a-SiZrON (18 at.% Si, 18 at.% Zr, 48 at.% O and 16 at.% N)
functional: r²SCAN
remark: a learned potential made the glass
static relative permittivity ε$_{r}$: 13.2

amorphous titanium niobium germanium oxide (Nb/(Ti+Nb+Ge) = 0.36, Ge/(Ti+Nb+Ge) = 0.08)
functional: r²SCAN
remark: a learned potential made the glass
static relative permittivity ε$_{r}$: 26.7

a-S-Te-Ge (38 at.% Te and 13 at.% Ge, balance S)
functional: r²SCAN
remark: a learned potential made the glass
static relative permittivity ε$_{r}$: 14.1

amorphous silicon lithium oxide (Li/(Si+Li) = 0.28)
functional: r²SCAN
remark: a learned potential made the glass
static relative permittivity ε$_{r}$: 5.03

amorphous Ag24Sb13Si10Se53
functional: r²SCAN
remark: a learned potential made the glass
static relative permittivity ε$_{r}$: 19.2

a-YAlHfON (14.7 at.% Y, 14.3 at.% Al, 10.7 at.% Hf, 51.3 at.% O and 9 at.% N)
functional: r²SCAN
remark: a learned potential made the glass
static relative permittivity ε$_{r}$: 16.2

amorphous Ti69La31 oxide
functional: r²SCAN
remark: a learned potential made the glass
static relative permittivity ε$_{r}$: 28.0

amorphous Si78B16Na6 oxide
functional: r²SCAN
remark: a learned potential made the glass
static relative permittivity ε$_{r}$: 4.09

a-SiMgON (30.3 at.% Si, 13 at.% Mg, 22.7 at.% O and 34 at.% N)
functional: r²SCAN
remark: a learned potential made the glass
static relative permittivity ε$_{r}$: 9.02

amorphous Si62B38 oxynitride with 42% N
functional: r²SCAN
remark: a learned potential made the glass
static relative permittivity ε$_{r}$: 4.70

a-LaYON (33.9 at.% La, 9 at.% Y, 42.9 at.% O and 14.3 at.% N)
functional: r²SCAN
remark: a learned potential made the glass
static relative permittivity ε$_{r}$: 25.9

a-Sb-Te-As (34 at.% Te and 22 at.% As, balance Sb)
functional: r²SCAN
remark: a learned potential made the glass
static relative permittivity ε$_{r}$: 45.4